Simulation summary

Compound & Space group & Case & Theory & Result \\
\hline
beta-lanthanum metal(110) surface & - & 10.9 Å film & DFT-PBEsol & mean nearest-neighbour (NN) spacing 3.527 Å; height difference between the highest and lowest nuclei in the film 8.833 Å; minimum interatomic distance 3.502 Å \\
rutile tungsten(IV) oxide(100) surface & - & 7.5 Å film & WC & electronic DOS in a window of about ±0.2 eV centered on the Fermi energy 0.365 states/eV per atom \\
trigonal HgCd2S2Se(11-20) surface & P3m1 & 4.2 Å film & PBE+D4 & conduction band minimum below the vacuum level 3.92 eV \\
Hf & Fm-3m & - & DFT-PBE & electronic DOS in a window of about ±0.4 eV centered on the Fermi energy 1.499 states/eV per atom \\